First-principles data

* Cd1 Cu1 Si2 Ti3 Zn2 (Amm2, #38): r2SCAN formation energy from the elements -0.30 eV atom⁻¹
* Ti2MoAu (Fm-3m): r2SCAN+SOC (remark: doubtful: it includes the strain energy of another functional's geometry) formation energy from the elements -0.33 eV atom⁻¹
* Ag2 Ge1 Se3 Te1 Zn1 (Amm2, #38): SCAN+rVV10 (remark: doubtful: it includes the strain energy of another functional's geometry) formation energy from the elements -0.21 eV atom⁻¹
* Hf3TiO8 (Immm): HSE06 formation energy from the elements -3.48 eV atom⁻¹
* Ca1 Ge3 S4 (Pm, #6): HSE06 (remark: doubtful: it includes the strain energy of another functional's geometry) formation energy from the elements -0.69 eV atom⁻¹
* Al1 Au1 S2 (C2/c, #15): PET-MAD-S 1.6 (machine-learned potential) formation energy from the elements -0.84 eV atom⁻¹
* Cu1 Mg2 Sc2 (I4/mmm, #139): r2SCAN formation energy from the elements -0.15 eV atom⁻¹
* La1 Ni6 Pt4 Y1 (Immm, #71): PET-OMat-S (machine-learned potential) formation energy from the elements -0.52 eV atom⁻¹
* ordered SnW0.5Mo0.5S4 (P-6m2, #187): r2SCAN+rVV10 formation energy from the elements -0.55 eV atom⁻¹
* Ag1 Al5 Se8 (P-42m, #111): PET-OMAD-S+D3(BJ) (machine-learned potential) formation energy from the elements -0.67 eV atom⁻¹
* ScZnIn (P63mc): MACE-MPA-0 (machine-learned potential) formation energy from the elements -0.38 eV atom⁻¹
* SrIn2Bi (Pmmn): PET-OMat-S (machine-learned potential) formation energy from the elements -0.34 eV atom⁻¹
* Cs2CaICl3 (Immm): HSE06 formation energy from the elements -2.15 eV atom⁻¹
* Bi1 Ni1 Te1 (Pmn2_1, #31): MS-B86bl (remark: doubtful: it includes the strain energy of another functional's geometry) formation energy from the elements -0.18 eV atom⁻¹
* Bi1 La1 O6 Pb1 Sn1 (R3, #146): rMS-RPBEl (remark: doubtful: it includes the strain energy of another functional's geometry) formation energy from the elements -1.64 eV atom⁻¹
* InSb3S2Te4 (Pm): PET-OMAD-S+D3(BJ) (machine-learned potential) formation energy from the elements -0.21 eV atom⁻¹
* ordered In0.75Ga0.25Te0.25Se0.5S0.25 (P2/m, #10): SG4 (remark: doubtful: it includes the strain energy of another functional's geometry) formation energy from the elements -0.38 eV atom⁻¹
* O5 V1 W1 (C2/c, #15): r2SCAN formation energy from the elements -2.37 eV atom⁻¹
* Ba2 Sr7 (P-3m1, #164): r2SCAN formation energy from the elements 0.01 eV atom⁻¹
* ordered Si2.5Ge0.5SnC (Cm, #8): MACE-MPA-0 (machine-learned potential) formation energy from the elements 0.27 eV atom⁻¹
* As5 Bi1 Sb2 Te6 (Pm, #6): MACE-MPA-0 (machine-learned potential) formation energy from the elements -0.03 eV atom⁻¹
* Ti4N5 (I4/m): BEEF-vdW (remark: doubtful: it includes the strain energy of another functional's geometry) formation energy from the elements -1.43 eV atom⁻¹
* Pb2SnS2Te (P-3m1): HSE06 formation energy from the elements -0.42 eV atom⁻¹
* ZrNbV4Ir2 (Pm): r2SCAN formation energy from the elements -0.45 eV atom⁻¹
* Pd3 Se4 (C2/m, #12): rev-vdW-DF2 (remark: doubtful: it includes the strain energy of another functional's geometry) formation energy from the elements -0.28 eV atom⁻¹
* Br10 Co1 Y6 (P-1, #2): PET-OMat-S (machine-learned potential) formation energy from the elements -1.71 eV atom⁻¹
* BaPdZnAl (R3m): r2SCAN+SOC formation energy from the elements -0.52 eV atom⁻¹
* Ba2 Na1 O12 Sr2 Ta3 (Fmmm, #69): PBEsol formation energy from the elements -2.95 eV atom⁻¹
* Ba1 Pd1 S1 Se1 (P2_1/m, #11): PET-OMat-S+D3(BJ) (machine-learned potential) formation energy from the elements -1.22 eV atom⁻¹
* Ag4 Pt7 (C2/m, #12): r2SCAN formation energy from the elements -0.04 eV atom⁻¹
* Ba2Au5As3 (P-4m2): HSE06 (remark: doubtful: it includes the strain energy of another functional's geometry) formation energy from the elements -0.50 eV atom⁻¹
* Au6 In2 Pd1 (C2/m, #12): HSE06 (remark: doubtful: it includes the strain energy of another functional's geometry) formation energy from the elements -0.23 eV atom⁻¹